[PBE] InN(11-20) surface, 5.3 Å slab: electron affinity (EA) = 4.76 eV [observed: InN (P63mc): electron affinity = 5.8 eV]
[r2SCAN] C49 ZrSi2(001) surface, 3.7 Å slab: workfunction = 4.15 eV [observed: ZrSi2 (Cmcm): work function = 3.95 eV]
[PBEsol] trigonal TaWMo2N4 in P3m1, neutral N monovacancy (next to 1 Mo and 3 W), 32-atom simulation cell: average outward breathing displacement of the defect's nearest neighbours = -0.068 Å, largest displacement magnitude among host-lattice atoms = 0.118 Å
[r2SCAN] rhombohedral Mg6Sb3As in R-3m (remark: doubtful: the cell and its end members may not have kept one structure): energy of mixing ΔE_mix (reference states: Mg3As2 and Mg3Sb2, both in space group Pn-3m) = 5.665 meV/atom